GdAlO3 perovskite (Pnma): theory against experiment

Static dielectric constant: calculated: revPBE 22.4; r2SCAN+D4, with HSE06's ε∞ 18.8; r2SCAN+rVV10, with HSE06's ε∞ 18.7; HSE06 18.7; B3LYP 19.8; PBEsol 19.9; PBE0 18.7; revPBE+D3 19.9; BLYP 22.6; HSEsol 17.8; HSE06+D3 17.6; r2SCAN, with HSE06's ε∞ 19.1; LDA 19.1; PBE 21.4 | measured: 14.7 (orthorhombic perovskite, ceramic, 298 K, microwave (X-band), sintered up to 97% dense, post-resonator method)